1. MgPb2S2Se (Immm), -1.2% biaxial strain in the (001) plane: DFT (PBE) ΔE vs. the undeformed cell 2.381 meV/atom, average of the two in-plane principal stresses (tension taken as positive) -1.256 GPa